Calculated properties

1. periclase (magnesium monoxide), copper interstitial, defect charge +2, spin magnetic moment 1 μB: HSE06 (partly with r²SCAN force constants) + T-matrix (remark: not checked against measurements; the defect's scattering is probably a little low; a charged defect's resonance can depend on the cell's size; leaves out scattering by the defect's spin or reorientation; rough, as an atom is too loosely held to be harmonic) lowest resonance frequency of phonon scattering from scattering phase shifts, sharp and broad resonances alike 1.5 THz
2. wurtzite aluminium nitride in P63mc, molybdenum interstitial, charge state q = 0: r²SCAN + T-matrix (remark: not checked against measurements) lowest resonance frequency of phonon scattering from scattering phase shifts, sharp and broad resonances alike 6.7 THz
3. BN in F-43m, Al on B's site, neutral: r²SCAN + T-matrix (remark: not checked against measurements) lowest resonance frequency of phonon scattering from scattering phase shifts, sharp and broad resonances alike 11 THz
4. sapphire (aluminum(III) oxide), phosphorus-on-aluminum substitution, charge state -2, P relaxed off-center: HSE06 (partly with r²SCAN force constants) + T-matrix (remark: not checked against measurements; the defect's scattering is probably a little low; a charged defect's resonance can depend on the cell's size) lowest resonance frequency of phonon scattering from scattering phase shifts, sharp and broad resonances alike 3.2 THz
5. rutile germanium(IV) oxide, hydrogen interstitial, net charge +1 e: r²SCAN + T-matrix (remark: not checked against measurements; the defect's scattering is probably a little low; a charged defect's resonance can depend on the cell's size) lowest resonance frequency of phonon scattering from scattering phase shifts, sharp and broad resonances alike 9.4 THz
6. ZB gallium monoarsenide, fluorine interstitial, net charge -1 e: HSE06 (partly with r²SCAN force constants) + T-matrix (remark: not checked against measurements; the defect's scattering is probably a little low; a charged defect's resonance can depend on the cell's size) lowest resonance frequency of phonon scattering from scattering phase shifts, sharp and broad resonances alike 1.1 THz
7. carbon in Fd-3m, molybdenum on a lattice site, charge-neutral, N↑ − N↓ = 2: r²SCAN + T-matrix (remark: not checked against measurements; leaves out scattering by the defect's spin or reorientation) lowest resonance frequency of phonon scattering from scattering phase shifts, sharp and broad resonances alike 5.5 THz
8. wurtzite zinc monoxide in P63mc, vacant Zn lattice site, net charge -2 e: r²SCAN + T-matrix (remark: not checked against measurements; the defect's scattering is probably a little low; a charged defect's resonance can depend on the cell's size; a lower structure may have been missed; this charge state may not be the stable one; rough, as an atom is too loosely held to be harmonic) lowest resonance frequency of phonon scattering from scattering phase shifts, sharp and broad resonances alike 1.5 THz
9. IGZO in R3m, magnesium interstitial, modeled as ordered, charge state q = +2: r²SCAN + T-matrix (remark: not checked against measurements; the defect's scattering is probably a little low; a charged defect's resonance can depend on the cell's size; the real, disordered material conducts heat much less well) lowest resonance frequency of phonon scattering from scattering phase shifts, sharp and broad resonances alike 2.6 THz
10. beta-trisilicon tetranitride in P63/m, lithium-on-silicon substitution, net charge -3 e: PBEsol (partly with r²SCAN force constants) + T-matrix (remark: not checked against measurements; the defect's scattering is probably a little low; a charged defect's resonance can depend on the cell's size; this method makes the pure crystal's conductivity far too high) lowest resonance frequency of phonon scattering from scattering phase shifts, sharp and broad resonances alike 5.1 THz
11. c-diindium trioxide, iron-on-indium substitution, S6-symmetric In site, charge +2, 3 unpaired electrons: HSE06 (partly with r²SCAN force constants) + T-matrix (remark: not checked against measurements; the defect's scattering is probably a little low; a charged defect's resonance can depend on the cell's size; leaves out scattering by the defect's spin or reorientation; the change in the bonds probably reaches beyond the atoms calculated) lowest resonance frequency of phonon scattering from scattering phase shifts, sharp and broad resonances alike 4.0 THz
12. gallium(III) antimonide-I, hydrogen-on-antimony substitution, net charge -2, off-centre H in the optimised geometry, akin to an interstitial with an adjacent vacancy: r²SCAN + T-matrix (remark: not checked against measurements; the defect's scattering is probably a little low; a charged defect's resonance can depend on the cell's size; rough, as an atom is too loosely held to be harmonic) lowest resonance frequency of phonon scattering from scattering phase shifts, sharp and broad resonances alike 1.0 THz
13. ZB indium monophosphide, nitrogen-on-phosphorus substitution, charge state q = 0: HSE06 (partly with r²SCAN force constants) + T-matrix (remark: not checked against measurements) lowest resonance frequency of phonon scattering from scattering phase shifts, sharp and broad resonances alike 3.0 THz
14. 4H-carborundum in P63mc, nickel-on-carbon substitution, polytype 4H, site C(k), defect charge +2, Ni off-site after relaxation, similar to interstitial + adjacent vacancy: PBEsol (partly with r²SCAN force constants) + T-matrix (remark: not checked against measurements; the defect's scattering is probably a little low; a charged defect's resonance can depend on the cell's size; from a small supercell, whose images affect the defect strongly) lowest resonance frequency of phonon scattering from scattering phase shifts, sharp and broad resonances alike 3.2 THz
15. beta-gallium sesquioxide, antimony-on-gallium substitution, charge state +2, on the octahedral gallium site: r²SCAN + T-matrix (remark: not checked against measurements; the defect's scattering is probably a little low; a charged defect's resonance can depend on the cell's size) lowest resonance frequency of phonon scattering from scattering phase shifts, sharp and broad resonances alike 4.6 THz
16. wurtzite beryllium monoxide, carbon-on-beryllium substitution, net charge -4, off-centre C in the optimised geometry, akin to an interstitial with an adjacent vacancy: r²SCAN + T-matrix (remark: not checked against measurements; the defect's scattering is probably a little low; a charged defect's resonance can depend on the cell's size) lowest resonance frequency of phonon scattering from scattering phase shifts, sharp and broad resonances alike 5.8 THz
17. baddeleyite-type hafnium(IV) oxide, arsenic-on-oxygen substitution, threefold-coordinated O site, charge state +5, As relaxed off-site into an interstitial–vacancy-like configuration: r²SCAN + T-matrix (remark: not checked against measurements; the defect's scattering is probably a little low; a charged defect's resonance can depend on the cell's size; the host's anharmonic force constants fit less well than usual) lowest resonance frequency of phonon scattering from scattering phase shifts, sharp and broad resonances alike 1.8 THz
18. zinc-blende GeSi in F-43m, Ag on Ge's site, ordered model, charge -1: HSE06 (partly with r²SCAN force constants) + T-matrix (remark: not checked against measurements; rough, as its electronic state depends on the k-points; the real, disordered material conducts heat much less well; the force constants are rough) lowest resonance frequency of phonon scattering from scattering phase shifts, sharp and broad resonances alike 1.7 THz
19. hexagonal gallium mononitride, strontium-on-gallium substitution, net charge -1 e: HSE06 (partly with r²SCAN force constants) + T-matrix (remark: not checked against measurements; the defect's scattering is probably a little low; a charged defect's resonance can depend on the cell's size; from a small supercell, whose images affect the defect strongly) lowest resonance frequency of phonon scattering from scattering phase shifts, sharp and broad resonances alike 2.9 THz
20. zinc-blende aluminium arsenide in F-43m, phosphorus-on-aluminum substitution, charge state q = 0: r²SCAN + T-matrix (remark: not checked against measurements) lowest resonance frequency of phonon scattering from scattering phase shifts, sharp and broad resonances alike 2.0 THz
21. diamond cubic Si in Fd-3m, vacancy on Si's site, charge +2: PBEsol (partly with r²SCAN force constants) + T-matrix (remark: not checked against measurements; the change in the bonds probably reaches beyond the atoms calculated; from a small supercell, whose images affect the defect strongly; a lower structure may have been missed; this charge state may not be the stable one; rough, as an atom is too loosely held to be harmonic; sensitive to a small gap between the defect's levels) lowest resonance frequency of phonon scattering from scattering phase shifts, sharp and broad resonances alike 1.9 THz
22. hexagonal indium mononitride, silicon-on-indium substitution, net charge +1 e: r²SCAN + T-matrix (remark: not checked against measurements; the defect's scattering is probably a little low; a charged defect's resonance can depend on the cell's size) lowest resonance frequency of phonon scattering from scattering phase shifts, sharp and broad resonances alike 4.7 THz
23. zinc-blende indium monoarsenide, germanium-on-indium substitution, net charge +1 e: HSE06 (partly with r²SCAN force constants) + T-matrix (remark: not checked against measurements; the defect's scattering is probably a little low; a charged defect's resonance can depend on the cell's size) lowest resonance frequency of phonon scattering from scattering phase shifts, sharp and broad resonances alike 2.5 THz